First-principles data

r2SCAN+rVV10 run on Q³ α-cristobalite SiO2(101) surface (4.9 SiOH nm⁻²), loss peak (mostly the O-H stretch of weakly hydrogen-bonded OH bonded to Si) in the infrared difference spectrum (after less before, reacting groups only, field normal to the surface, 20 cm-1 line width) of the step O-H* + SiMe3(NMe2) → O-SiMe3* + HNMe2, 1.6 nm² supercell (remark: not checked against measurements; the product may have lower forms) finished: IR intensity loss per cell (equivalent single line of the same peak height) = 36 km/mol
r2SCAN+rVV10 run on Si0.5Ge0.5(100), with OH on each dimer's Si and H on its Ge, on alternate sides of the row, loss peak (mostly the Ge-H stretch of GeH bonded to three Si) in the infrared difference spectrum (after less before, reacting groups only, field normal to the surface, 20 cm-1 line width) of the step O-H* + SiMe3(NMe2) → O-SiMe3* + HNMe2, 1.2 nm² supercell (remark: not checked against measurements; one random arrangement of the alloy; the product may have lower forms) finished: IR intensity loss per cell (equivalent single line of the same peak height) = 63 km/mol